Q: What does HISS give for Cd<sub>2</sub>Si<sub>2</sub>AsN<sub>3</sub> (C2) (remark: doubtful: it includes the strain energy of another functional's geometry)?
A: The energy of mixing from CdSiAs2 and CdSiN2 in the I-42d structure is 151.8 meV/atom.